DFT results

solid Fe(C8H13SeSi)(C5H5) (C8H13SeSi has SMILES C[Si](C)(C)[Se]c1ccc[cH-]1), 4 formula units per primitive unit cell of the Pnma molecular crystal | rev-vdW-DF2 | density 1.656 g/cm³ | shortest lattice constant 9.717 Å | middle lattice constant 10.282 Å | longest lattice constant 13.541 Å | lowest optical phonon wavenumber at Γ 24 cm-1
Ta (Im-3m), niobium atoms randomly occupying tantalum lattice sites, defect-to-lattice-site ratio 6.0:100 | DFT (PBEsol) | density 16.6 g/cm³ | volume change from the perfect crystal with as many sites (uncertain by 0.5 points or more) 0.0 %
polar orthorhombic (Pca21) HfO2 with Y on 12.5% of the cation sites and Mo on 6.25% of the cation sites, stress-free, one quasi-random Hf26Y4Mo2O64 cell | r2SCAN+rVV10 | density 9.528 g/cm³ | effective polar phonon frequency 296 cm-1
solid V2(C8H6)(C5H5)2 (C8H6 has SMILES C1=CC2=CC=CC2=C1), molecular crystal, space group P21/c, 4 formula units per primitive cell | rev-vdW-DF2 (remark: the crystal's bond lengths may be wrong, to judge by measurements) | density 1.672 g/cm³ | lattice constant along the unique axis 7.694 Å
solid Al2Co(acac)4(OiPr)4, molecular crystal, sp. gr. C2/c, Z(primitive) = 2 | rev-vdW-DF2 | density 1.314 g/cm³ | lattice constant along the unique axis 15.042 Å
amorphous-phase Ti30Si45N25, prepared by the melt-quenching technique | DFT (PBEsol) (remark: a learned potential made the glass) | density 3.75 g/cm³
amorphous-phase Ir60Ta15N25, prepared by the melt-quenching technique | DFT (PBEsol) (remark: its elements have begun to separate, so it may depend on the cell's size; a learned potential made the glass) | density 17.4 g/cm³
amorphous Mo48Si12N40, melt-quenched | DFT (PBEsol) (remark: a learned potential made the glass) | density 7.42 g/cm³
Ir (Fm-3m), zinc atoms randomly occupying iridium lattice sites, defect-to-lattice-site ratio 5.8:100 | DFT (PBEsol) | density 21.8 g/cm³ | volume change from the perfect crystal with as many sites (uncertain by 0.5 points or more) -0.2 %
solid Fe2(C9H20N3)2(hmds)2 (C9H20N3 has SMILES CCN(CC)C(=[N-])N(CC)CC), molecular crystal, sp. gr. P-1, Z(primitive) = 2 | rev-vdW-DF2 (remark: the crystal's bond lengths may be wrong, to judge by measurements) | density 1.189 g/cm³
amorphous-phase Ti45Al30O25, prepared by the melt-quenching technique | DFT (PBEsol) (remark: a learned potential made the glass) | density 4.01 g/cm³
Os(CO)4Cl2 as a crystalline solid, molecular crystal, sp. gr. C2/c, Z(primitive) = 2 | rev-vdW-DF2 | density 3.126 g/cm³ | lattice constant along the unique axis 10.296 Å | lowest optical phonon wavenumber at Γ 26 cm-1
tetragonal (P42/nmc) HfO2 with Sr on 3.12% of the cation sites and Nb on 6.25% of the cation sites, stress-free, one quasi-random Hf29Nb2SrO64 cell | r2SCAN+rVV10 (remark: the tetragonal cell is distorted, and is tetragonal only on average) | density 10.094 g/cm³ | effective polar phonon frequency 259 cm-1
TiSi2 (Fddd), gallium atoms randomly occupying silicon lattice sites, c = 2.9/100 per lattice site, or 4% relative to Si sites only | DFT (PBEsol) | density 4.29 g/cm³ | volume change from the perfect crystal with as many sites (uncertain by 0.5 points or more) 0.8 %
polar orthorhombic (space group No. 29) HfO2 with Mg on 3.12% of cation sites, compensating V_O on 1.56% and uncompensated V_O on 1.56% of O sites, zero stress, one Hf31MgO62 special quasirandom structure (SQS) | r2SCAN+rVV10 | density 10.299 g/cm³ | effective polar phonon frequency 311 cm-1
W (Im-3m), titanium atoms randomly occupying tungsten lattice sites, defect-to-lattice-site ratio 6.0:100 | DFT (PBEsol) | density 18.8 g/cm³ | volume change from the perfect crystal with as many sites (uncertain by 0.5 points or more) -0.3 %